orthorhombic Al2As2GaSb(010) slab in Imm2, No. 44, 6.2 Å thick layer; r²SCAN; CBM depth below vacuum 4.67 eV
cubic strontium gold antimonide (Sr2AuSb) in Fm-3m, No. 225, (110) face, 11.0 Å thick layer; r²SCAN; CBM depth below vacuum 2.68 eV
monoclinic Co2Ge3O8(100) slab in C2/m, No. 12, 9.5 Å thick layer; r²SCAN (remark: doubtful: the cells may be in different spin or electronic states, so their differences needn't come from the stated change); CBM depth below vacuum 3.86 eV
orthorhombic GeHfO8Sn2(010) slab in Immm, No. 71, 10.0 Å thick layer; GGA-PBEsol; CBM depth below vacuum 6.00 eV
rhombohedral InPSZn(11-20) slab in R3m, No. 160, 12.0 Å thick layer; r²SCAN+D3(BJ); CBM depth below vacuum 3.77 eV
monoclinic lithium beryllium nitride (LiBeN) in P2_1/c, No. 14, (001) face, 11.8 Å thick layer; r²SCAN; CBM depth below vacuum 3.06 eV
CsSnFBr2 in P21/m, (010) surface, 13.1 Å film; optB88-vdW (remark: doubtful: the cells may differ in a second way, such as a distortion that only some of them made, so their differences needn't come from the stated change); CBM depth below vacuum 2.23 eV
tetragonal zirconium titanium oxide (Zr2TiO6) in P4_2/mnm, No. 136, (101) face, 8.5 Å thick layer; LDA; CBM depth below vacuum 4.31 eV
Ag2HgBr4 in I-42m, (101) surface, 16.1 Å film; r²SCAN+SOC; CBM depth below vacuum 5.01 eV
tetragonal Al2InNP2(100) slab in I-4m2, No. 119, 5.6 Å thick layer; r²SCAN+SOC; CBM depth below vacuum 4.41 eV
cubic cesium thorium iodide (Cs2ThI6) in Fm-3m, No. 225, (111) face, 6.9 Å thick layer; MVS; CBM depth below vacuum 2.58 eV
NaRuPb2O6 in P21/c, (001) surface, 4.0 Å film; HSE06; CBM depth below vacuum 4.51 eV
CdTe in Pbca, (110) surface, 9.0 Å film; LDA; CBM depth below vacuum 4.60 eV; vs experiment: CdTe (cubic, F-43m): electron affinity 4.28 eV
trigonal C4Mo2SiTi(11-20) slab in P3m1, No. 156, 8.3 Å thick layer; r²SCAN; CBM depth below vacuum 4.09 eV
orthorhombic calcium zirconium oxide (Ca2ZrO4) in Pbam, No. 55, (100) face, 14.2 Å thick layer; HISS; CBM depth below vacuum 2.89 eV
monoclinic SSb2Te2 in Pm, No. 6, two-dimensional structure, 2 layers thick; HSE06+D3 (remark: doubtful); CBM depth below vacuum 4.71 eV
orthorhombic zinc gallium tin antimonide (ZnGaSnSb3) in Imm2, No. 44, (010) face, 8.9 Å thick layer; r²SCAN; CBM depth below vacuum 4.42 eV
orthorhombic AgHgIS(010) slab in P2_12_12_1, No. 19, 3.8 Å thick layer; TASK; CBM depth below vacuum 2.85 eV
β-NaFeO2-type lithium thioindate(100) slab, 6.9 Å thick layer; HISS; CBM depth below vacuum 3.69 eV
rhombohedral lanthanum oxide(0001) slab in R-3c, No. 167, 10.3 Å thick layer; GGA-PBEsol; CBM depth below vacuum 0.85 eV; vs experiment: La2O3 (P-3m1): electron affinity 1.9 eV
orthorhombic As2In3P(100) slab in Imm2, No. 44, 6.4 Å thick layer; GGA-PBEsol; CBM depth below vacuum 4.60 eV
monoclinic HOSY(010) slab in P2_1/m, No. 11, 3.9 Å thick layer; r²SCAN; CBM depth below vacuum 1.84 eV
Hf3S8Te2Zr2, two-dimensional structure; r²SCAN; CBM depth below vacuum 5.02 eV
hexagonal scandium indium sulfide (ScInS2) in P6_3/mmc, No. 194, (11-20) face, 7.3 Å thick layer; HSEsol; CBM depth below vacuum 2.84 eV
orthorhombic sodium nickel oxide(100) slab in Pmmn, No. 59, 5.6 Å thick layer; r²SCAN; CBM depth below vacuum 4.16 eV
Ca2ZnNAs in P21/m, (100) surface, 12.7 Å film; PBEsol+D3; CBM depth below vacuum 1.19 eV
orthorhombic francium gold selenide (FrAuSe) in Cmcm, No. 63, (100) face, 10.9 Å thick layer; sX-LDA; CBM depth below vacuum 2.73 eV
orthorhombic PbS2SeSn2(110) slab in Cmc2_1, No. 36, 17.0 Å thick layer; MS0 (remark: doubtful: the cells may differ in a second way, such as a distortion that only some of them made, so their differences needn't come from the stated change); CBM depth below vacuum 3.48 eV
monoclinic Ge2Si3Sn(010) slab in Cm, No. 8, 8.0 Å layer with hydrogen surface passivation; vdW-DF2; CBM depth below vacuum 3.71 eV
Cl2GeY2, two-dimensional structure; LDA; CBM depth below vacuum 4.62 eV
Li2TeI6 in R-3, sheet, 1 layer; PBEsol+D3(BJ); CBM depth below vacuum 4.22 eV
rhombohedral Ga3In2PSb4(11-20) slab in R3m, No. 160, 6.5 Å thick layer; r²SCAN; CBM depth below vacuum 4.53 eV